PBEsol+DMFT predicts that Ca4Co3Ir3Pb2 (R-3m) (+1% biaxial strain in the (0001) plane) has a largest screened d-shell local moment in the paramagnetic phase of 1.153 μB, a largest instantaneous d-electron local moment of 1.671 μB and a quasiparticle mass renormalisation of 3.515.
PBEsol+DMFT predicts that B20 MnSi (under 15 GPa pressure) has a largest screened d-shell local moment in the paramagnetic phase of 0.514 μB, a largest instantaneous d-electron local moment of 1.876 μB and a quasiparticle mass renormalisation of 1.644.